r²SCAN+rVV10 gives Co3FeSc4 (I4/mmm) (remark: doubtful: it includes the strain energy of another functional's geometry) a formation energy of -0.15 eV/atom.